Compound & Symmetry & Theory & Result \\
\hline
U2BiN2 (uranium bismuth nitride) & I4/mmm & HSE06 hybrid DFT & mean density of states in a window of roughly ±0.2 eV centred on EF 0.476 states/eV per atom; spin polarization near the Fermi level 53.89 %; largest local magnetic moment (spin contribution) 1.404 Bohr magnetons \\
Pt-Au-Pb compound PtAuPb2 & P-3m1 & r2SCAN meta-GGA & mean density of states in a window of roughly ±0.2 eV centred on EF 0.439 states/eV per atom; average Fermi velocity 8.694 10⁵ m/s \\